Formula  Case  Theory  Remark  Result
polar o-HfO2 with 12.5% of the cations replaced by Ce  (001) film at -2% biaxial strain, one quasi-random Hf28Ce4O64 cell, uniform polarization reversal with oxygen crossing the cation planes, through Pbcm  DFT-r2SCAN  not checked against measurements  switching barrier 158.1 meV per formula unit; energy of the reversed state relative to the start, with the dopants left in place -0.2 meV per formula unit; spontaneous polarization (half the charge switched along c) 71.8 μC/cm²
C-type Y2O3  Zn incorporated on the Y sublattice (ZnY), charge 0, spin 1/2, on the Y site with 6 O at a mean 2.28 Å, about C1 symmetry, nucleus: Zn with 4 O at 2.00 to 2.21 Å, part of the defect, 2.86 Å from the atom with the most spin  DFT-HSE06  a lower, rearranged state exists; the isotropic part lacks core polarization  principal ⁶⁷Zn hyperfine value (smallest in size) -10.1 MHz; principal ⁶⁷Zn hyperfine value (middle in size) -11.5 MHz; principal ⁶⁷Zn hyperfine value (largest in size) -11.9 MHz
amorphous oxide with a metal composition of In:Ga:Zn = 3:2:1  O atom (neighbours Ga at 1.89 Å (which has 4 O), Zn at 1.93 Å (4 O), In at 2.09 Å (6 O)), defect-free, quenched sample 5, 1 eV broadening, energy scale calibrated to ZnO's measured peak  r2SCAN with a full core hole  not checked against measurements; a learned potential made the glass  peak cross-section of the O K-edge absorption (1st of 3 peaks) 1.00 Mb; peak cross-section of the O K-edge absorption (2nd of 3 peaks) 0.80 Mb; peak cross-section of the O K-edge absorption (3rd of 3 peaks) 0.61 Mb
AB-type thermal ALD of Rh on Rh(211) (A = [RhCl(CO)2]2, B = HCOOH)  doses: 10 Pa for 2 s then 100 Pa for 10 s, with 5 s purges  a mean-field microkinetic model on r2SCAN+rVV10//rev-vdW-DF2 (worse than guessing on published processes)  this model missed its lab check; every site acts as a step edge in the model; the model has no sink for the precursor's carbon, so any that stays limits growth; the slab's lower magnetic state isn't used; unlimited, CVD-like growth from an endless supply of gas  net Rh growth per cycle (300 °C) 16 atoms/nm²; net Rh growth per cycle (400 °C) 360 atoms/nm²
amorphous oxide with a metal composition of In:Ga:Zn = 1:4:1  Zn atom (bonded to 4 O; 3.71 Å from the defect) at interstitial H (charge -1; as H on metal; nearest metals Ga at 1.6 Å, Ga at 1.6 Å, Ga at 2.5 Å, Ga at 3.1 Å and Ga at 3.3 Å)  HSE06 on r2SCAN geometries  such values missed their lab check; a learned potential made the glass; usually not the lowest form at this charge; includes a lasting rearrangement of the glass  quadrupole coupling C_Q of ⁶⁷Zn -25.0 MHz
surface reaction O3_ads → O2_ads + O_ads on Ir(211) with 1.8 × 10¹⁴ cm⁻² of preadsorbed CH2CHCH2  1.09 nm² cell  optB88-vdW//rev-vdW-DF2  not checked against measurements; a stray imaginary mode, so a lower structure may lie near; an adsorbed state may be short-lived; it may split as it lands  reaction energy (each species adsorbed separately) -2.87 eV
OH-terminated α-cristobalite SiO2(101), 4.9 single SiOH/nm²  reaction O-H* + Mn(EtCp)2 → O-Mn(EtCp)* + EtCpH (first ligand exchange), 1.63 nm² cell  rev-vdW-DF2//r2SCAN+rVV10  r2SCAN+rVV10 missed its lab check on barriers; a higher saddle may lie on the way; a spin crossing wasn't calculated; the path ends above the lowest product, and the step's own rise may be far lower  overall barrier (largest rise from any state to a later one, desorption included) 1.76 eV
Si0.5Ge0.5(100)-(2×1):Cl (one Cl per dimer atom)  etch step (*Ge)(*Si)GeCl2 + H(g) → (*Si)GeHCl2 + *Ge• (H• breaking the Ge-Ge back bond; once the site has reacted with 1 Cl2), at a site with one Ge that starts bonded to Cl at 2.18, Cl at 2.27, Si at 2.44 and Ge at 2.52 Å, whose 2.52 Å bond breaks, 1.22 nm² cell  rev-vdW-DF2//r2SCAN+rVV10  not checked against measurements; includes the strain of a crowded layer; one random arrangement of the alloy; other bonds change too  reaction energy (from the separated reactants to the product) -1.77 eV